First-principles data

compound	case	method	remark	result
gaseous CrCl2	name: chromium dichloride	G0W0@ωB97X-D3(BJ)//ωB97X-D3(BJ)	not checked against measurements	binding energy of occupied level 7 (counted from the highest, with levels of like energy grouped) 12.6 eV; binding energy of occupied level 8 (counted from the highest, with levels of like energy grouped) 12.9 eV; binding energy of occupied level 9 (counted from the highest, with levels of like energy grouped) 13.3 eV; binding energy of occupied level 10 (counted from the highest, with levels of like energy grouped) 14.0 eV; binding energy of occupied level 11 (counted from the highest, with levels of like energy grouped) 24.4 eV
gaseous As(NMe2)2	name: bis(dimethylamido)arsenic	G0W0@ωB97X-D3(BJ)//ωB97X-D3(BJ)	not checked against measurements	binding energy of occupied level 7 (counted from the highest, with levels of like energy grouped) 11.1 eV; binding energy of occupied level 8 (counted from the highest, with levels of like energy grouped) 12.0 eV; binding energy of occupied level 9 (counted from the highest, with levels of like energy grouped) 13.1 eV; binding energy of occupied level 10 (counted from the highest, with levels of like energy grouped) 13.9 eV; binding energy of occupied level 11 (counted from the highest, with levels of like energy grouped) 14.4 eV; binding energy of occupied level 12 (counted from the highest, with levels of like energy grouped) 14.8 eV
gaseous SiEtCl	name: chloro(ethyl)silicon	G0W0@ωB97X-D3(BJ)//ωB97X-D3(BJ)	-	binding energy of occupied level 7 (counted from the highest, with levels of like energy grouped) 15.7 eV; binding energy of occupied level 8 (counted from the highest, with levels of like energy grouped) 16.3 eV
gaseous SiF3(SH)	name: trifluoro(sulfanyl)silane	G0W0@ωB97X-D3(BJ)//ωB97X-D3(BJ)	-	binding energy of occupied level 7 (counted from the highest, with levels of like energy grouped) 17.1 eV; binding energy of occupied level 8 (counted from the highest, with levels of like energy grouped) 17.8 eV; binding energy of occupied level 9 (counted from the highest, with levels of like energy grouped) 18.6 eV
gaseous TaHCl4	name: tetrachlorohydridotantalum	G0W0@ωB97X-D3(BJ)//ωB97X-D3(BJ)	not checked against measurements	binding energy of occupied level 7 (counted from the highest, with levels of like energy grouped) 13.9 eV; binding energy of occupied level 8 (counted from the highest, with levels of like energy grouped) 14.0 eV; binding energy of occupied level 9 (counted from the highest, with levels of like energy grouped) 14.4 eV; binding energy of occupied level 10 (counted from the highest, with levels of like energy grouped) 14.9 eV; binding energy of occupied level 11 (counted from the highest, with levels of like energy grouped) 24.9 eV; binding energy of occupied level 12 (counted from the highest, with levels of like energy grouped) 25.5 eV
gaseous Sc(NCO)3	name: tris(isocyanato)scandium	G0W0@ωB97X-D3(BJ)//ωB97X-D3(BJ)	not checked against measurements	binding energy of occupied level 7 (counted from the highest, with levels of like energy grouped) 28.5 eV; binding energy of occupied level 8 (counted from the highest, with levels of like energy grouped) 34.0 eV
gaseous Nb(SH)5	name: pentakis(sulfanyl)niobium	G0W0@ωB97X-D3(BJ)//ωB97X-D3(BJ)	not checked against measurements	binding energy of occupied level 7 (counted from the highest, with levels of like energy grouped) 11.8 eV; binding energy of occupied level 8 (counted from the highest, with levels of like energy grouped) 13.5 eV; binding energy of occupied level 9 (counted from the highest, with levels of like energy grouped) 14.2 eV; binding energy of occupied level 10 (counted from the highest, with levels of like energy grouped) 14.7 eV; binding energy of occupied level 11 (counted from the highest, with levels of like energy grouped) 21.9 eV; binding energy of occupied level 12 (counted from the highest, with levels of like energy grouped) 22.4 eV
gaseous ScCl3(NH3)	name: amminetrichloroscandium	G0W0@ωB97X-D3(BJ)//ωB97X-D3(BJ)	not checked against measurements	binding energy of occupied level 7 (counted from the highest, with levels of like energy grouped) 23.8 eV; binding energy of occupied level 8 (counted from the highest, with levels of like energy grouped) 30.2 eV; binding energy of occupied level 9 (counted from the highest, with levels of like energy grouped) 39.8 eV